With rev-vdW-DF2, we obtain for adsorbed CHCCHCHCCH on Rh(100) a minimum adsorbate–surface C–Rh distance of 1.99 Å and a maximum C-C bond length within the adsorbate of 1.46 Å.